First-principles data

(0 0 1) PrNi₂P₂ surface (space group No. 139), spin-restricted | r²SCAN | surface energy per unit area: 1.29 J m-2
(0 0 1) Sc₅TlGa₂ surface (space group No. 140) | r²SCAN+rVV10 | surface energy per unit area: 1.49 J m-2
(1 0 1) Ag₁₆Ga₇AlB₈S₃₂ surface (space group No. 82) | r²SCAN | surface energy per unit area: 0.36 J m-2
(0 1 0) Fe₄Rh₃ surface (space group No. 12) | r²SCAN | surface energy per unit area: 2.28 J m-2
(1 0 0) Pd₅Zn₂As surface (space group No. 55) | r²SCAN | surface energy per unit area: 1.19 J m-2
(112̄0) LaMo₆Se₈ surface (space group No. 148) | r²SCAN | surface energy per unit area: 0.48 J m-2
(1 1 2) PbSe₂ surface (space group No. 140) | GGA-PBEsol | surface energy per unit area: 0.28 J m-2
(2 1 1) Cu₂BeSnTe₄ surface (space group No. 82) | r²SCAN+rVV10 (remark: may be polar) | surface energy per unit area: 0.58 J m-2
Ag7CuCr8Hf8S32 (space group Fmm2), (101) surface | r²SCAN | surface energy per unit area: 0.71 J m-2
(213̄0) omega-phase Zr surface | r²SCAN | surface energy per unit area: 1.96 J m-2; vs observed: Zr (α (hcp), P63/mmc): mean surface energy = 1.9 J/m²
orthorhombic MgGeN2 (space group Pna21), (210) surface | r²SCAN (remark: may be polar) | surface energy per unit area: 2.05 J m-2
(0 0 1) Zr₄CuO₂ surface (space group No. 63) | r²SCAN | surface energy per unit area: 1.60 J m-2